Calculated properties

When orthorhombic Ag1 Ga1 Hg2 S2 Se2 in Fmm2 is calculated with HSE06, the ΔE$_{mix}$ vs. I$\bar{4}$2m AgHg$_{2}$GaSe$_{4}$ and I$\bar{4}$2m AgHg$_{2}$GaS$_{4}$ is 6.067 meV per atom.